{"compound": "Ca3Ta2Nb2O8F2", "space_group": "P21/m", "method": "HSE06", "calculated E_gap [eV]": 2.05}
{"compound": "CuMn2ReSi5", "space_group": "Imm2", "method": "Meep, on r2SCAN with the gap of HSE06", "wire-grid polarizer extinction ratio at 365 nm [dB]": 32.7, "WGP transmittance at 365 nm [%]": 54}
{"compound": "InIrSr4", "space_group": "C2/c", "method": "r2SCAN", "net spin moment [μB per atom]": 0.00}
{"compound": "BiS4Tl", "space_group": "Ibca", "method": "r2SCAN+rVV10", "net spin moment [μB per atom]": 0.00}
{"compound": "FeIn2O6Sn", "space_group": "R3", "method": "r2SCAN", "enthalpy of formation [eV atom⁻¹]": -1.70}
{"compound": "(100)-oriented AsFeP surface", "space_group": "Pmn2_1", "system": "nonmagnetic calculation", "method": "r2SCAN", "specific surface energy [J/m2]": 1.74}
{"compound": "(001)-oriented AlPt5Te2 surface", "space_group": "I4/mmm", "method": "r2SCAN+D4", "specific surface energy [J/m2]": 0.22}
{"compound": "InLa3SiTe7", "space_group": "P6_3", "method": "r2SCAN", "mass density [g/cm³]": 6.11, "formation energy ΔE_cp relative to the most competing phases [meV atom⁻¹]": 107, "energy of cohesion [eV atom⁻¹]": 4.09}